An O atom (neighbours Ga at 1.80 Å (which has 4 O), Zn at 1.88 Å (4 O), Ga at 2.02 Å (5 O)) in amorphous Ga-Zn oxide (Ga:Zn = 2:1) (defect-free, quenched sample 1) was studied in r²SCAN ΔSCF (remark: not checked against measurements; a learned potential made the glass), where its O 1s core-level shift (CLS) from the mean O binding energy in the pristine film equals -0.10 eV.

Within HSE06 ΔSCF on r²SCAN+rVV10 geometries, a Si atom (bonded to 2 F, and to O of the surface) of intact adsorbed SiF2 on a-Al2O3 functionalized with OH at 7.2 groups/nm² (adsorbate coverage of 0.90 per nm²) (remark: its lab check passed, but had no case like this; one small patch, and a learned potential made the glass; the surface is metastable, as it has a lower form; a bond of the surface opens) is found to have a binding energy Eb of the silicon 2p3/2 level with respect to the vacuum level of the surface without adsorbates (calibrated to one measured line) of 107.27 eV.

Within PBEsol + Boltzmann transport, C54 TiSi2(001) with 15.9 O atoms per nm², deposited at random and annealed (mean of 2 samples, 157 Å² surface cell, with a the shortest axis and c the longest) (remark: the same calculation in r2SCAN missed its lab check on pure metals; the bare face reconstructs in this cell) is found to have a diffusivity of surface scattering, 1 - p (0 if perfectly specular) of 0.713, a Δρ·d per surface, thick-film limit, averaged over current directions of 11.75 μΩ cm nm, a dρ/d(1/t) per surface in the thick-film limit, J ∥ [100] of 13.30 μΩ cm nm and a dρ/d(1/t) per surface in the thick-film limit, J ∥ [010] of 10.20 μΩ cm nm.

Within HSE06 on r²SCAN geometries, an O atom (bonded to 2 In, 1 Ga and 1 Zn at 1.88 to 2.35 Å) in amorphous In-Ga-Zn oxide (In:Ga:Zn = 4:1:1) (defect-free, quenched sample 3) (remark: such values missed their lab check; a learned potential made the glass) is found to have an oxygen-17 quadrupolar coupling C_Q of 4.89 MHz.